Calculated properties

Q: What does r²SCAN give for CaLa₂RuO₆ (space group P2₁/c)?
A: The electron density-of-states effective mass is 5.6 m_0, the effective density of states in the conduction band at 300 K is 3.4e+20 per cm³, the energy separation to the next conduction band of the same spin is 0.00 eV, the absolute energy difference between the majority- and minority-spin conduction band edges is 1.72 eV, the mh is 5.8 m_0 and the mdh* is 6.5 m_0.

Q: What does r²SCAN give for Ac₂PuH₈ (space group Immm)?
A: The electron density-of-states effective mass is 6.1 m_0, the effective density of states in the conduction band at 300 K is 3.8e+20 per cm³, the energy separation to the next conduction band of the same spin is 0.01 eV, the mh is 7.1 m_0, the mdh* is 9.3 m_0 and the effective valence band density of states (300 K) is 7.1e+20 per cm³.

Q: What does r²SCAN give for FeSi-type OsSi (space group P213)?
A: The electron density-of-states effective mass is 11 m_0, the effective density of states in the conduction band at 300 K is 8.6e+20 per cm³, the energy separation to the next conduction band is 0.00 eV, the mh is 1.0 m_0, the mdh* is 3.4 m_0 and the effective valence band density of states (300 K) is 1.6e+20 per cm³.

Task: estimate the r²SCAN result for PbZrO₃ (space group Cm).
Answer: electron density-of-states effective mass 0.39 m_0, effective density of states in the conduction band at 300 K 6.2e+18 per cm³, energy separation to the next conduction band 0.41 eV, mh 0.77 m_0, mdh* 0.85 m_0 and effective valence band density of states (300 K) 2e+19 per cm³

Q: What does r2SCAN+rVV10 give for SrAg2PbBr6 (space group R-3)?
A: The electron density-of-states effective mass is 1.3 m_0, the effective density of states in the conduction band at 300 K is 3.6e+19 per cm³, the energy separation to the next conduction band is 0.49 eV, the mh is 2.6 m_0, the mdh* is 8.4 m_0 and the effective valence band density of states (300 K) is 6.1e+20 per cm³.

Task: estimate the r²SCAN result for Ni2In-type SrF₂ (space group P6₃/mmc).
Answer: electron density-of-states effective mass 0.54 m_0, effective density of states in the conduction band at 300 K 9.8e+18 per cm³, energy separation to the next conduction band 1.34 eV, mh 2.9 m_0, mdh* 4.8 m_0 and effective valence band density of states (300 K) 2.7e+20 per cm³

Task: estimate the r²SCAN result for La₂GeO₂S₃ (space group Pnma).
Answer: electron density-of-states effective mass 3.1 m_0, effective density of states in the conduction band at 300 K 1.4e+20 per cm³, energy separation to the next conduction band 0.00 eV, mh 1.2 m_0, mdh* 1.7 m_0 and effective valence band density of states (300 K) 5.3e+19 per cm³

Q: What does r2SCAN+rVV10 give for InSnS₂ (space group P-1)?
A: The electron density-of-states effective mass is 1.7 m_0, the effective density of states in the conduction band at 300 K is 5.6e+19 per cm³, the energy separation to the next conduction band is 0.10 eV, the mh is 0.69 m_0, the mdh* is 1.5 m_0 and the effective valence band density of states (300 K) is 4.5e+19 per cm³.

In experiments on ZnSe (F-43m), the hole mass is 0.6 m_e (density-of-states).
Q: What does r²SCAN give for ZnSe (space group R3m)?
A: The electron density-of-states effective mass is 0.13 m_0, the effective density of states in the conduction band at 300 K is 1.2e+18 per cm³, the energy separation to the next conduction band is 1.07 eV, the mh is 0.91 m_0, the mdh* is 1.5 m_0 and the effective valence band density of states (300 K) is 4.8e+19 per cm³.

Task: estimate the r2SCAN+U result for Mn₃WO₆ (space group R-3).
Answer: electron density-of-states effective mass 1.1 m_0, effective density of states in the conduction band at 300 K 2.7e+19 per cm³, energy separation to the next conduction band of the same spin 0.11 eV, absolute energy difference between the majority- and minority-spin conduction band edges 0.08 eV, mh 4.5 m_0 and mdh* 4.6 m_0

Task: estimate the r²SCAN result for Rb₄K₃AgF₈ (space group R-3m).
Answer: electron density-of-states effective mass 0.64 m_0, effective density of states in the conduction band at 300 K 1.3e+19 per cm³, energy separation to the next conduction band 2.36 eV, mh 19 m_0, mdh* 29 m_0 and effective valence band density of states (300 K) 4e+21 per cm³

Task: estimate the r²SCAN result for CaFe2O4-type SrIn₂O₄.
Answer: electron density-of-states effective mass 0.27 m_0, effective density of states in the conduction band at 300 K 3.6e+18 per cm³, energy separation to the next conduction band 1.58 eV, mh 4.2 m_0, mdh* 16 m_0 and effective valence band density of states (300 K) 1.5e+21 per cm³

Q: What does r2SCAN+rVV10 give for KAsP2S6 (space group P21)?
A: The electron density-of-states effective mass is 2.9 m_0, the effective density of states in the conduction band at 300 K is 1.2e+20 per cm³, the energy separation to the next conduction band is 0.19 eV, the mh is 2.9 m_0, the mdh* is 4.6 m_0 and the effective valence band density of states (300 K) is 2.5e+20 per cm³.

Q: What does r²SCAN give for SnGeSiO₆ (space group P312)?
A: The electron density-of-states effective mass is 0.29 m_0, the effective density of states in the conduction band at 300 K is 3.9e+18 per cm³, the energy separation to the next conduction band is 4.74 eV, the mh is 3.4 m_0, the mdh* is 12 m_0 and the effective valence band density of states (300 K) is 1e+21 per cm³.

Task: estimate the r2SCAN+rVV10 result for HgAlSeBr (space group P3m1).
Answer: electron density-of-states effective mass 0.80 m_0, effective density of states in the conduction band at 300 K 1.8e+19 per cm³, energy separation to the next conduction band 0.41 eV, mh 0.77 m_0, mdh* 1.2 m_0 and effective valence band density of states (300 K) 3.4e+19 per cm³

Task: estimate the r²SCAN result for HgTi(AsO₄)₂ (space group C2/m).
Answer: electron density-of-states effective mass 3.3 m_0, effective density of states in the conduction band at 300 K 1.5e+20 per cm³, energy separation to the next conduction band 0.37 eV, mh 2.3 m_0, mdh* 2.4 m_0 and effective valence band density of states (300 K) 9.5e+19 per cm³